First-principles data

compound & space group & system & functional & remark & total spin-up minus spin-down population of the Hf atoms [electrons] & total spin-up minus spin-down population of the N atoms [electrons] & total spin-up minus spin-down population of the O atoms [electrons] & total spin-up minus spin-down population of the Sc atoms [electrons] \\
\hline
polar orthorhombic HfO$_2$ & Pca2$_1$, no. 29 & nearest-neighbor $\mathrm{N_{O}}$–$\mathrm{Sc_{Hf}}$ pair, q = +3, S = 1/2, 3-fold coordinated O site with a mean Hf–O distance of 2.10 Å, approximate C1 symmetry & PBEsol on HSE06 geometries & the electron may be partly the host's own & 0.03 & 0.50 & 0.45 & 0.03 \\